Computed values

a Si dangling bond (backed by three O) near the interface of SiO2 on Si0.75Ge0.25(001) strained to Si, 3.6 Å into the amorphous SiO2 from interface 2, total charge 0, reaction: Si-H + H2O → Si-OH + H2; DFT-HSE06 (remark: one path at one site in one model; an end point may not be fully relaxed; not checked against measurements); energy of the transition state with respect to a lone neutral passivated site and a free H2O molecule 1.44 eV
Si dangling bond with two C back-bonds and one N back-bond near the nitridated SiO2/4H-SiC(11-20) interface, 0.6 Å into the 4H-SiC from interface 1, total charge 0, reaction: Si-F + H2O → Si-OH + HF; HISS (remark: one path at one site in one model; an end point may not be fully relaxed; more than one step, with one saddle converged; not checked against measurements); energy of the transition state with respect to a lone neutral passivated site and a free H2O molecule 1.73 eV